| Formula | Space group | Case | Method | Remark | ΔE<sub>sub</sub> [eV] |
|---|---|---|---|---|---|
| IrSn<sub>2</sub> | Fm-3m | vanadium-for-tin substitution, 1 out of 16 | OFR2 | doubtful: it includes the strain energy of another functional's geometry | -0.10 |
| ordered Ga<sub>0.375</sub>Al<sub>0.625</sub>As<sub>0.5</sub>Sb<sub>0.5</sub> | R3m | Si<sub>Sb</sub> (site 4 of 4), 1 out of 12 | hybrid DFT (HSE06) | - | 1.32 |
| Ba<sub>2</sub>WO<sub>5</sub> | Pnma | Sn<sub>W</sub>, 1 out of 4 | DFT (r2SCAN) | - | 7.40 |
| ordered Ge<sub>0.5625</sub>Si<sub>0.4375</sub> | Cm | As<sub>Ge</sub> (site 8 of 9), 1 out of 18 | PET-OMAD-S (machine-learned potential) | - | 0.44 |
| MgCrFe<sub>2</sub>B<sub>4</sub> | Pmmm | C<sub>B</sub> (3-fold site), 1 out of 16 | r²SCAN+rVV10 | doubtful: the run may have ended in a false, metastable or unconverged electronic or spin state | 2.35 |
| Ti5Ge3 | P63/mcm | Cu substituting for Ti (15-fold site), 1 in 20 | hybrid DFT (HSE06) | - | 1.90 |
| ordered GaP<sub>0.25</sub>As<sub>0.75</sub> | Cm | Te<sub>As</sub> (site 6 of 6), 1 out of 12 | BEEF-vdW | doubtful: it includes the strain energy of another functional's geometry | 0.94 |
| Ge<sub>4</sub>SiC | I-4m2 | Ga<sub>Ge</sub> (next to 2 C and 2 Ge), 1 out of 20 | OFR2 | doubtful: it includes the strain energy of another functional's geometry | -0.25 |
| Sn<sub>5</sub>BiSb<sub>4</sub> | Fmmm | As<sub>Sn</sub> (next to 1 Bi and 5 Sb), 1 out of 15 | DFT (LDA) | doubtful: it includes the strain energy of another functional's geometry | 0.22 |
| AlB2-type magnesium diboride | - | Re<sub>Mg</sub>, 1 out of 24 | DFT (PBEsol) | - | -0.68 |
| RhNiCu<sub>6</sub> | P4/mmm | Li<sub>Cu</sub> (next to 8 Cu and 4 Rh), 1 out of 24 | DFT (PBEsol) | - | -0.25 |
| Sr<sub>2</sub>Cu<sub>2</sub>SSeF<sub>2</sub> | P4mm | Mg<sub>Cu</sub>, 1 out of 8 | hybrid DFT (HSE06) | doubtful: it includes the strain energy of another functional's geometry | 0.87 |
| HfW<sub>2</sub>MoSi<sub>8</sub> | Fmmm | Al<sub>Si</sub> (next to 1 Mo, 5 Si and 4 W), 1 out of 16 | PET-OMAD-S (machine-learned potential) | - | 0.33 |
| CaAuP | P6<sub>3</sub>/mmc | Sb<sub>P</sub>, 1 out of 8 | DFT (PBEsol) | - | 0.63 |
| HfCuZn | P31m | Pd substituting for Cu (next to 6 Hf and 3 Zn), 1 in 9 | DFT (PBEsol) | - | -0.90 |
| CoNi3GeSi3 | Pmm2 | Au substituting for Ni (10-fold site), 1 in 12 | r²SCAN+rVV10 | - | 1.75 |